Simulation summary

Calculations on EuVO3 (Pnma) with DFT-PBE yield a net magnetic moment of 0.00 μB/atom.
Calculations on monoclinic KH2PO2 (No. 15) with DFT (r2SCAN) yield a net magnetic moment of 0.00 μB/atom.